Computed values

LDA predicts that delta′-NbN (P63/mmc) (+1.6% uniaxial strain along [0001]) has a lowest optical phonon at the zone centre (negative if imaginary) of 184.3 cm⁻¹.